DFT results

- Y2Rh2Zn [C2/c, monoclinic], (010) slab, film thickness 10.6 Å: WC (remark: doubtful: it includes the strain energy of another functional's geometry) specific surface energy 1.71 J/m2
- YBO2Se [Cmc21], (100) surface, 8.4 Å film: hybrid DFT (HSE06) specific surface energy 0.44 J/m2
- PtAg2 [P2/m, monoclinic], (100) slab, film thickness 20.8 Å: hybrid DFT (HSE06) (remark: doubtful: it includes the strain energy of another functional's geometry) specific surface energy 0.96 J/m2
- ordered Ba0.5Sr0.5F [R-3m, rhombohedral], (11-20) slab, film thickness 11.0 Å: r2SCAN+SOC specific surface energy 0.41 J/m2
- KTlCl2 [R3m, rhombohedral], (11-20) slab, film thickness 6.5 Å: DFT (r2SCAN) specific surface energy 0.20 J/m2
- TlCdCrCl6 [P312], (11-20) surface, 6.5 Å film: MACE-MPA-0 (machine-learned potential) specific surface energy 0.13 J/m2
- ordered PdIn0.5Al0.5 [P4/mmm, tetragonal], (110) slab, film thickness 8.6 Å: r2SCAN+SOC (remark: doubtful: it includes the strain energy of another functional's geometry) specific surface energy 1.10 J/m2
- NiCu2Sn4 [C2/m, monoclinic], (001) slab, film thickness 5.1 Å: HSE12 (remark: doubtful: it includes the strain energy of another functional's geometry) specific surface energy 0.66 J/m2
- Mg2CdHgTe4 [P3m1, trigonal], (11-20) slab, film thickness 11.4 Å: DFT (PBEsol) specific surface energy 0.26 J/m2
- Ta4Mo [I4/mmm, tetragonal], (001) slab, film thickness 8.2 Å: EAM (force field) specific surface energy 2.35 J/m2
- GaAlAsSb [Cm], (010) surface, 13.3 Å film: DFT (PBEsol) specific surface energy 0.56 J/m2
- SrPtZn [P-6m2, hexagonal], (11-20) slab, film thickness 8.6 Å: HSE12s+SOC (remark: doubtful: it includes the strain energy of another functional's geometry) specific surface energy 0.83 J/m2